Computed values

DFT (r2SCAN) gives an In atom (bonded to 6 O; 3.50 Å from the defect) at interstitial H (charge -1; as H on metal; nearest metals Zn at 1.6 Å, Zn at 1.8 Å, Ga at 2.6 Å, Zn at 2.7 Å and In at 3.2 Å) in amorphous InGaZnO₄ (a-InGaZnO₄) (remark: such values missed their lab check, which had only other elements; a learned potential made the glass; usually not the lowest form at this charge) a quadrupole coupling C_Q of ¹¹⁵In of -118 MHz and a field-gradient asymmetry η of 0.57.